ZnSn2 (space group Fm-3m) was studied in PBEsol (remark: doubtful), where its DOS near E_F (about ±0.4 eV) equals 0.326 states/eV per atom.

Neutral antisite Ga on the La sublattice (Ga_La) in SrLaGa2 (space group No. 2) (32-atom cell, from the pure elements) was studied in PBEsol, where its energy of formation equals 1.4 eV.

A neutral P vacancy (V_P) in HfNiP (space group No. 62) (24-atom cell) was studied in HSE06, where its DOS near E_F (about ±0.4 eV) equals 0.368 states/eV per atom.

Within GLLB-SC, Ca2C3 (space group No. 58) (remark: doubtful) is found to have a CBM effective mass of 0.73 m_0.

Within PBEsol, Hg8N4ICl3 (space group No. 164) is found to have a reciprocal of the direction-averaged inverse hole effective mass of 0.637 m_0, a Voigt–Reuss–Hill shear modulus of 10.42 GPa, an aggregate Young's modulus Y (VRH) of 29.52 GPa, a maximum phonon frequency at Γ (simulation cell) of 705.1 cm-1, a ν_H of 0.417 and a longitudinal acoustic velocity (polycrystalline average) of 3.136 km/s.

Within PBEsol, a neutral P vacancy (V_P) in UPS (space group No. 129) (24-atom cell, from the pure elements) is found to have an energy of formation of 1.9 eV.

The (101) surface of HfTaGe (space group P4/nmm) (10.2 Å film) was studied in HSE06, where its DOS near E_F (about ±0.2 eV) equals 0.609 states/eV per atom.

Within vdW-DF3-opt2, a neutral Pb vacancy (site 3 of 4) in Pb8S4SeTe3 (space group P-1) (32-atom cell, from the pure elements) (remark: doubtful: it includes the strain energy of another functional's geometry) is found to have an energy of formation of 2.4 eV.

The (10-10) surface of Mn2Ge (space group P63/mmc) (14.2 Å film) was studied in HSE06 (remark: doubtful: it includes the strain energy of another functional's geometry), where its specific surface energy equals 0.6 J m⁻².

CdCl2-type CoCl2 (space group R-3m) was studied in HSE06, where its net magnetic moment μ equals 1.0 μB per atom.

Within r2SCAN+SOC, the (100) surface of Tl2ZnF4 (space group I4/mmm) (10.3 Å film) is found to have an ionization energy of 6.3 eV.

The (110) surface plane of half-Heusler CaAuBi (14.5 Å film) was studied in r2SCAN, where its computed bandgap equals 0.0 eV.

Within MACE-MPA-0 (machine-learned potential), a neutral O vacancy (V_O) (site 1 of 2) in Sc2PbZrO6 (space group No. 146) (30-atom cell, from the pure elements) is found to have an energy of formation of 5.6 eV.

Within HSE06, the (110) surface plane of ScNbRuRh (space group No. 216) (11.2 Å film) is found to have a computed bandgap of 0.0 eV.

Within WC, U3Ga5 (space group No. 65) is found to have a DOS near E_F (about ±0.4 eV) of 1.555 states/eV per atom.

A sheet of ZnPSeS2 (space group C2/m) (1 layer) was studied in rVV10, where its energy of cleavage equals 0.3 J m⁻².